formula & system & functional & remark & core-level C 1s binding-energy shift (relative to C bonded to 3 H and Al in gaseous AlMe2Cl) [eV] \\
\hline
a-SiO2 (4.1 OH/nm²) & C atom (bonded to 3 H and Al; one of 2 alike) of intact adsorbed AlMe2Cl, coverage 0.69 per nm² & PBEsol ΔSCF on r²SCAN+rVV10 geometries & not checked against measurements; one small patch, and a learned potential made the glass; the surface is metastable, as it has a lower form & -1.40 \\